Compound & Symmetry & Case & Functional & Remark & Vacuum work function [eV] \\
\hline
Pd$_2$NpSi$_2$ & I4/mmm, tetragonal & (100)-oriented surface, 6.0 Å thick film & r²SCAN & not the ground state & 4.00 \\
Al$_2$AgTi & P4mm, tetragonal & (110)-oriented surface, 6.3 Å thick film & PBEsol & - & 4.20 \\
CrNb$_3$ & Fm$\bar{3}$m, cubic & (110)-oriented surface, 9.0 Å thick film & PBEsol & - & 4.53 \\
Ru$_3$V & P6$_3$/mmc, hexagonal & (10$\bar{1}$0)-oriented surface, 14.0 Å thick film & PBEsol & - & 4.81 \\
Ru$_2$WTi$_3$ & P4/mmm, tetragonal & (110)-oriented surface, 6.5 Å thick film & HSE06 & - & 4.64 \\
ZnPd$_4$Sc$_2$Y & R$\bar{3}$m, rhombohedral & (11$\bar{2}$0)-oriented surface, 11.4 Å thick film & r²SCAN & - & 3.59 \\
In$_3$Pt$_2$RhMg$_3$ & P$\bar{6}$2m, hexagonal & (10$\bar{1}$0)-oriented surface, 13.3 Å thick film & PBEsol & - & 4.13 \\
La2Pd2Sn & P4/mbm & (100) surface, 11.7 Å film & HSE06 & - & 2.54 \\
CuNiNb$_6$ & I4/mmm, tetragonal & (100)-oriented surface, 6.9 Å thick film & r²SCAN & - & 4.40 \\
CuNi3Sn2Sb & Cm & (010) surface, 9.9 Å film & LDA & - & 4.84 \\
CuAg$_6$ & R$\bar{3}$m, rhombohedral & (11$\bar{2}$0)-oriented surface, 5.7 Å thick film & HISS & - & 4.02 \\
Ag$_6$LaSr$_2$ & P6/mmm, hexagonal & (10$\bar{1}$0)-oriented surface, 21.3 Å thick film & PBEsol & - & 3.28 \\
Zr2Ti2CrN5 & I4/mmm & (110) surface, 4.4 Å film & PBEsol & doubtful: the cell isn't fully relaxed & 2.59 \\
dihafnium sulfide & P$\bar{3}$m1, trigonal & (11$\bar{2}$0)-oriented surface, 10.3 Å thick film & r²SCAN & - & 3.32 \\
CaBa$_8$ & I4/mmm, tetragonal & (101)-oriented surface, 11.2 Å thick film & LDA & - & 2.42 \\
Ga$_2$AuRhSr & P4/nmm, tetragonal & (110)-oriented surface, 4.4 Å thick film & HSE06 & - & 3.83 \\
ZrMg & - & (001)-oriented slab, ~10 Å thick ({100} of the parent cubic lattice) & PBEsol & - & 3.66 \\
TaRh2Zn & I4/mmm & (100) surface, 8.1 Å film & PBEsol & - & 4.70 \\
Al$_3$Ni$_2$Nb & P4/mmm, tetragonal & (110)-oriented surface, 6.0 Å thick film & PBEsol & - & 4.57 \\
V$_2$MnS$_6$ & C2/m, monoclinic & ultrathin sheet, layer number N = 1 & optPBE-vdW & doubtful & 5.77 \\
Ga$_2$Mn$_2$Si & - & (0001)-oriented slab, thickness: approx. 10 Å, indexing: ordered cell & PBEsol & - & 4.50 \\
HfTaS3Se & Pm, No. 6 & isolated sheet, 3 ML & HSE06+D3(BJ) & doubtful & 5.18 \\
Co$_3$Ru & P$\bar{6}$m2, hexagonal & (11$\bar{2}$0)-oriented surface, 7.7 Å thick film & PBEsol & - & 4.52 \\
Pd$_2$CoTi$_3$ & P4/mmm, tetragonal & (101)-oriented surface, 10.8 Å thick film & PBEsol & - & 3.87 \\